| formula | symmetry | theory | minimum interatomic distance excluding H atoms [Å] |
|---|---|---|---|
| SnGe4 | #12 | DFT-PBE | 2.500 |
| Si3Ge | #9 | DFT-PBE | 2.339 |